Ag3Ru2As5 (Cm) was studied in r²SCAN+rVV10, where its net magnetization equals 0.00 μB per atom.
Ag6TiLa (P3m1) was studied in r²SCAN, where its net magnetization equals 0.00 μB per atom.
Within r²SCAN, HgCeRbO3 (P-62m) is found to have a net magnetization of 0.00 μB per atom.
Cu2WV (I4/mmm) was studied in r²SCAN, where its net magnetization equals 0.00 μB per atom.
Within r²SCAN, WVCr4S12 (Amm2) is found to have a net magnetization of 0.05 μB per atom.
MnO (manganese(II) oxide) (Pbca) was studied in r²SCAN+U, where its net magnetization equals 0.00 μB per atom.
Ru3ScGe (Pnma) was studied in r²SCAN, where its net magnetization equals 0.00 μB per atom.
Within r²SCAN+rVV10, IrO(AsO4) (P-1) is found to have a net magnetization of 0.00 μB per atom.